Simulation summary

formula & space group & case & method & result \\
\hline
Pb2CdS3 & Cmcm & (001) slab, film thickness 5.8 Å & DFT-HSE06 & mean distance to the closest neighbouring atom 2.621 Å; film thickness measured between the outermost atomic centers 3.391 Å; shortest nearest-neighbor distance 2.552 Å \\
CaPtP & P-6m2 & Ag_{Pt} defect, doped with 12.5% silver & DFT-PBEsol & DOS within ~0.4 eV of EF 0.391 states/eV per atom \\
chalcopyrite CuBSe2 & - & - & DD-RSH-CAM & calculated largest energy gap near the Fermi level 2.639 eV; calculated highest occupied to lowest unoccupied eigenvalue gap 2.639 eV \\
ordered Sr0.8Ca0.2O & I4/m & (110) slab, film thickness 5.6 Å & HISS & EA 0.95 eV \\